| Compound | System | Theory | Remark | Activation energy with respect to the adsorbed reactant [eV] | E_TS relative to separated reactants [eV] | Reverse activation energy [eV] |
|---|---|---|---|---|---|---|
| alpha-cristobalite SiO₂ (101) surface, single silanol coverage 4.9 /nm² | reaction O-Mg(EtCp)* + O3 → O-Mg(EtCpO3)* (oxidant's insertion; following O-H* + Mg(EtCp)2 → O-Mg(EtCp)* + EtCpH; the grafted Mg is bonded to one O and one OH of the surface), 1.63 nm² cell | HSE06-D3(BJ)//r2SCAN+rVV10 | not checked against measurements; one determinant describes ozone poorly | 0.42 | 0.17 | 1.45 |